* cyclo[C(CH2CH3)CH2CH2CH2CH2CH] adsorbed on Mo(111): detailed balance with unit sticking on r²SCAN+rVV10//rev-vdW-DF2 (remark: the same calculation in rev-vdW-DF2 missed its lab check on binding energies) lg(k_des/s⁻¹) at T = 200 °C -0.9, lg(k_des/s⁻¹) at T = 300 °C 2.5, lg(k_des/s⁻¹) at T = 400 °C 4.9